Simulation summary

r²SCAN ΔSCF on r²SCAN+rVV10 geometries run on bare Co(0001), surface Co atom (bonded to 9 Co, and to Cl of the adsorbate; level with the adsorbate-free surface's top heavy atom; one of 8 alike) beside reacted WCl6 (split into Cl4W (on Co) and 2 × Cl (on Co)), coverage 1.19 per nm² (remark: its lab check passed, but had no case like this; other products may be lower; about the mean of a spin-split line) finished: Co 2p3/2 BE shift from the substrate signal = -0.19 eV, initial-state contribution to the Co 2p3/2 core-level shift relative to the substrate peak = -0.13 eV, ΔBE_final(Co 2p3/2) vs. substrate peak = -0.06 eV